{"formula": "In3SbS6", "sg": "#11", "case": "(100) slab, In termination above 2 S, from the bulk band edges", "xc": "r²SCAN+rVV10", "electron affinity [eV]": 5.17}
{"formula": "In6IrO12 (indium iridium oxide)", "sg": "#148", "case": "In_Ir + Ir_In antisite pair, charge: 0", "xc": "r²SCAN", "energy to exchange two nearby atoms [eV]": 2.00}
{"formula": "Cu2O (copper oxide)", "sg": "#224", "case": "defect pair of a Cl atom occupying an O lattice site and a vacancy on the O sublattice (ClO–VO)", "xc": "HSE06", "binding energy (positive if they attract) (Cl_O(+1) + v_O(0) → Cl_O–v_O(+1)) [eV]": 0.48, "binding energy (positive if they attract) (Cl_O(0) + v_O(0) → Cl_O–v_O(0)) [eV]": 0.56}
{"formula": "TiO2(B)", "case": "N atom occupying an O lattice site (NO), 4i site at (0.26, 0, 0.15), under the growth conditions most favorable for the defect", "xc": "r²SCAN with HSE06 band edges", "formation energy with Fermi level at valence band top (charge +3) [eV]": -2.15, "formation energy with Fermi level at valence band top (charge +2) [eV]": -0.93, "formation energy with Fermi level at valence band top (charge 0) [eV]": 2.73, "formation energy with Fermi level at valence band top (charge -1) [eV]": 4.26}
{"formula": "InVO4 (indium vanadium oxide)", "sg": "#63", "case": "Tm atom occupying an In lattice site (Tm_In), at the allowed chemical potentials that minimize its formation energy", "xc": "r²SCAN with HSE06 band edges", "formation energy with Fermi level at valence band top (charge 0) [eV]": 0.62}
{"formula": "cubic In2O3", "case": "defect pair of a Ga atom occupying an In lattice site and a Ti atom occupying an In lattice site (GaIn–TiIn)", "xc": "HSE06", "binding energy (positive if they attract) (Ga_In(+1) + Ti_In(+1) → Ga_In–Ti_In(+2)) [eV]": 0.14, "binding energy (positive if they attract) (Ga_In(0) + Ti_In(+1) → Ga_In–Ti_In(+1)) [eV]": 0.00}
{"formula": "ZnBeSe2", "sg": "Pmc21", "case": "(110) surface, ending in ZnBeSe2 over ZnBeSe2, from the bulk band edges", "xc": "r²SCAN", "electron affinity [eV]": 2.92}
{"formula": "YZnAsO", "sg": "P4/nmm", "case": "O vacancy", "xc": "HSE06", "remark": "further charges may be stable", "transition level above valence band (+2/+1) [eV]": 0.37, "transition level below conduction band (+2/+1) [eV]": 1.43, "transition level above valence band (+1/0) [eV]": 1.09, "transition level below conduction band (+1/0) [eV]": 0.71}
{"formula": "ordered Al2CSe0.5S0.5", "sg": "#82", "case": "neutral vacancy on the S sublattice (VS), S-rich growth conditions", "xc": "r²SCAN", "unrelaxed formation energy [eV]": 4.76, "change of net moment [μB]": 0.0}
{"formula": "Mg3MoN4 (magnesium molybdenum nitride)", "sg": "#31", "case": "(010) slab, Mg2N2 termination above MgMoN", "xc": "r²SCAN", "surface energy [J/m²]": 1.22}
{"formula": "2H-BaNiO3", "case": "Ni interstitial (Ni_i)", "xc": "r²SCAN with HSE06 band edges", "unpaired electrons (charge +2)": 0.00, "unpaired electrons (charge +1)": 1, "unpaired electrons (charge 0)": 0.00, "unpaired electrons (charge -1)": 1, "unpaired electrons (charge -2)": 4}
{"formula": "ordered FeGa0.25Al0.75", "sg": "#47", "case": "neutral vacancy on the Al sublattice (VAl), Wyckoff 2s, x = 0.5, y = 0, z = 0.25, aluminum-rich growth conditions", "xc": "r²SCAN", "defect formation energy [eV]": 1.99}
{"formula": "Rb2Cd(SeO3)2", "sg": "#166", "case": "F atom occupying an O lattice site (FO)", "xc": "r²SCAN with HSE06 band edges", "emission width at 300 K (electron capture at charge +1) [eV]": 0.87}
{"formula": "Sr9Cu2Zn4O14", "sg": "C2/m", "case": "Zn vacancy, site 4i at 0.39 0 0.8", "xc": "r²SCAN with HSE06 band edges", "remark": "further charges may be stable", "transition level above valence band (-1/-2) [eV]": 0.90, "transition level below conduction band (-1/-2) [eV]": 2.73}
{"formula": "SrV3O7 (strontium vanadium oxide)", "sg": "#62", "case": "(100) slab, 2 O termination above O, from the bulk band edges", "xc": "HSE06", "ionization potential [eV]": 6.25}
{"formula": "Ti2MnCoRh2Ga2", "sg": "#115", "case": "(001) slab, MnRh termination above TiGa", "xc": "r²SCAN", "work function [eV]": 4.07}
{"formula": "CuInHfS4 (copper indium hafnium sulfide)", "sg": "#74", "case": "N atom occupying a S lattice site (NS), 8h site at (0, 0.01, 0.25)", "xc": "HSE06", "transition level above valence band (+1/-1) [eV]": 0.20, "transition level below conduction band (+1/-1) [eV]": 1.09}
{"formula": "α-ZrSi", "sg": "Pnma", "case": "dilute Sb solute", "xc": "r²SCAN", "remark": "it replaces Si; with a chemical potential of -1.24 eV for the replaced atom", "heat of solution from its element [eV]": 0.32}
{"formula": "Hf3Pd4P3 (hafnium palladium phosphide)", "sg": "#62", "case": "(101) slab, Pd termination above P, Pd, Hf, HfP, HfPd (out of HfPd2) and P and, on the other side, Pd (out of HfPd2) termination above P, Hf, Pd, Pd, Pd and Hf", "xc": "r²SCAN", "mean surface energy [J/m²]": 1.72, "mean tensile surface stress averaged over directions [N/m]": 1.6}
{"formula": "ZnInCrS4", "sg": "Imma", "case": "(110) surface, ending in half a plane of Zn over S", "xc": "r²SCAN", "filled surface states above valence top [eV]": 0.12, "tensile surface stress averaged over directions [N/m]": 0.6}
{"formula": "Pt1−xRhx (x = 0.5)", "sg": "#225", "case": "randomly mixed alloy", "xc": "r²SCAN", "mixing energy [meV/atom]": -15.6, "interaction parameter [eV per shared site]": -0.062, "density [g/cm³]": 17.05, "volume above Vegard's law [%]": 0.1}
{"formula": "Sr2Sb2O7", "sg": "Imma", "case": "(110) surface, ending in half a plane of O over O and 2 O, from the bulk band edges", "xc": "HSE06", "electron affinity [eV]": 4.13}
{"formula": "γ-BiB3O6", "sg": "P21/c", "case": "F on O's site, site 4e at 0.23 0.58 0.94", "xc": "r²SCAN with HSE06 band edges", "zero phonon line (hole capture at charge 0) [eV]": 3.64, "relaxation energy (hole capture at charge 0) [eV]": 1.19, "mean phonon energy (hole capture at charge 0) [meV]": 59, "lower bound on the Huang Rhys factor (hole capture at charge 0)": 20.1, "classical barrier to nonradiative capture (hole capture at charge 0) [eV]": 1.27, "emission peak if radiative (hole capture at charge 0) [eV]": 2.45}
{"formula": "C17H16N2", "sg": "#2", "case": "vacancy on the N sublattice (VN), crystallographic site 2i, (x, y, z) = (0.17, 0.87, 0.19)", "xc": "r²SCAN+rVV10 with HSE06 band edges", "zero phonon line (hole capture at charge -1) [eV]": 3.06, "relaxation energy (hole capture at charge -1) [eV]": 0.20, "mean phonon energy (hole capture at charge -1) [meV]": 123, "classical barrier to nonradiative capture (hole capture at charge -1) [eV]": 10.06, "emission peak if radiative (hole capture at charge -1) [eV]": 2.86, "emission width at 300 K (hole capture at charge -1) [eV]": 0.38}
{"formula": "BeCdSi2As4", "sg": "#82", "xc": "r²SCAN", "energy above hull [meV/atom]": 44, "cohesive energy [eV/atom]": 3.42, "density [g/cm³]": 4.64}
{"formula": "cubic Sc2O3", "sg": "#206", "case": "defect pair of a Si atom occupying a Sc lattice site and a vacancy on the O sublattice (SiSc–VO)", "xc": "r²SCAN", "metastable transition level above valence band (+1/0) [eV]": 3.99, "metastable transition level above valence band (0/-1) [eV]": 3.90, "metastable transition level above valence band (-1/-2) [eV]": 4.58, "metastable transition level above valence band (-2/-3) [eV]": 4.24}
{"formula": "La-Mg-Zn compound La3Mg4Zn4", "sg": "#71", "case": "(100) slab, La3Mg4Zn4 termination above La3Mg4Zn4", "xc": "r²SCAN", "work function [eV]": 3.26}
{"formula": "SrC2-II", "case": "(11-1) slab, Sr termination above C", "xc": "r²SCAN", "tensile surface stress averaged over directions [N/m]": 0.6}
{"formula": "Bi3Al5O12 (bismuth aluminum oxide)", "sg": "#230", "case": "O interstitial (O_i)", "xc": "r²SCAN with HSE06 band edges", "transition level above valence band (0/-2) [eV]": 1.37, "transition level below conduction band (0/-2) [eV]": 2.99}
{"formula": "RbDyS2 (rubidium dysprosium sulfide)", "sg": "#166", "case": "Cl atom occupying a S lattice site (ClS), at the allowed chemical potentials that minimize its formation energy", "xc": "r²SCAN+rVV10 with HSE06 band edges", "formation energy with Fermi level at valence band top (charge +1) [eV]": -1.93, "formation energy with Fermi level at valence band top (charge 0) [eV]": 1.21}
{"formula": "rutile SnO2", "sg": "P42/mnm", "case": "W on Sn's site", "xc": "r²SCAN with HSE06 band edges", "remark": "further charges may be stable", "unpaired electrons (charge +2)": 0.00, "unpaired electrons (charge +1)": 1}
{"formula": "RbHgSbSe3", "sg": "#14", "case": "(010) slab, half a plane of Sb termination above 2 Se, from the bulk band edges", "xc": "r²SCAN+rVV10", "electron affinity [eV]": 4.31}